First-principles data

DFT-r2SCAN gives Sc7SbS5 (Cmcm) a bulk elastic modulus of 98 GPa.
DFT-r2SCAN predicts that K3Fe2H9 (P6_3/mmc) has an E_f of -0.14 eV per atom.
r²SCAN+rVV10 predicts that ThTe2I2 (C2/m) has a hole DOS effective mass of 4.2 m₀, an effective density of states in the valence band at 300 K of 2.2e+20 cm⁻³ and a splitting of the top two valence bands of 0.25 eV.
DFT-HSE06 predicts that Ca2BiO4 (Pbam) has a calculated energy gap including spin-orbit interaction of 0.00 eV.
DFT-r2SCAN predicts that NpZrN2Te (P2_1/m) has an electron DOS effective mass of 9.5 m₀, an effective conduction band density of states (300 K) of 7.4e+20 cm⁻³, an energy distance to the next-lowest conduction band with the same spin orientation of 0.00 eV, an effective mass of a hole (m*h) of 0.71 m₀, a hole DOS effective mass of 1.6 m₀ and an effective density of states in the valence band at 300 K of 5.1e+19 cm⁻³.
r²SCAN+rVV10 predicts that TeSe (I4/mmm) has a Te–Se nearest-neighbor distance of 2.91 Å.
DFT-HSE06 predicts that GdBN2 (R-3c) has a calculated energy gap of 3.41 eV.
r²SCAN+rVV10 predicts that Tb3NTe3 (P21/c) (remark: 4f levels left out) has a first-order pressure coefficient of the electronic gap of -53.5 meV/GPa, a calculated dE_g/d ln V of 2.91 eV, a calculated V(∂Eg^dir/∂V) of 2.91 eV and an inverse volume compressibility of 54.4 GPa.